DFT results

[rVV10] ZrIr2SSe5 in Cm, at 1.5 GPa: N(E) within ~0.2 eV of EF = 0.509 states/eV per atom
[HSE06 hybrid DFT] ZrRhPdAu in Pmmm, +1.6% uniaxial strain along [010] (remark: without LO-TO splitting): highest-frequency Γ mode without LO–TO splitting = 193 cm⁻¹
[PBEsol+DMFT] NiAgZn5 in P4/mmm, #123: maximum dynamically screened moment of a d shell in the paramagnetic state = 0.043 μB, largest instantaneous d-shell magnetic moment = 0.856 μB, quasiparticle mass enhancement 1/Z = 1.069
[LAK] MgCdO2 in R-3m, #166: theoretical minimum direct band gap = 2.524 eV
[DFT (PBEsol)] BaScPt2Zn in I-4m2, #119: B0 = 86 GPa
[DFT-LDA] Sr3OS2 in P-3m1 (remark: without LO-TO splitting): highest-frequency Γ mode without LO–TO splitting = 340 cm⁻¹
[rMS-RPBEl] B3As2Sb in I-4m2, #119: theoretical bandgap energy = 1.0 eV
[SCAN+rVV10] Sn2Pb5Si in R3m (remark: doubtful: it includes the strain energy of another functional's geometry): mixing energy relative to SnSi3 and SnPb3 in the R3m structure = 91.01 meV per atom
[r2SCAN meta-GGA] RuCo2Ni2 in R-3m, #166: lattice parameter along the a axis = 2.536 Å, cell parameter along the c axis = 30.68 Å, density = 9.806 g/cm3, nearest-neighbor distance averaged over all atoms = 2.481 Å, min. Ru–1NN distance = 2.536 Å, d_max from Ru to its first coordination shell = 2.579 Å
[SG4] KCuS in P-6m2, #187 (remark: without LO-TO splitting): highest-frequency Γ mode without LO–TO splitting = 264 cm⁻¹
[RPA@r2SCAN] MgHfO3 in R-3, #148: formation enthalpy = -3.4 eV atom⁻¹
[optB88-vdW] TiWCu2Ge4 in P4mm: N(E) within ~0.2 eV of EF = 0.320 states/eV per atom